Formula, Space group, Case, Method, Remark, Result, measured
Zr4Mo2ON, No. 164, -, GGA-PBEsol, doubtful: it includes the strain energy of another functional's geometry, heat of formation -1.02 eV/atom, -
ScGa2N3, P3m1, -, GGA-PBEsol, -, heat of formation -0.93 eV/atom, -
Mg2GeO4, Fd-3m, "+2% biaxial strain in the (110) plane, other dimensions held", GGA-PBEsol, -, theoretical bandgap energy 2.87 eV, "Mg2GeO4 (spinel, Fd-3m): optical gap 5.1 eV (film, spectroscopic ellipsometry)"
Ag3Cu2Cl5, No. 12, -2% (010) biaxial strain, GGA-PBEsol, -, a 12.89 Å; b-axis lattice constant 4.162 Å; c 8.690 Å; density 5.065 g/cc; mean nearest-neighbour distance 2.389 Å; smallest first-neighbour distance of chlorine 2.268 Å, -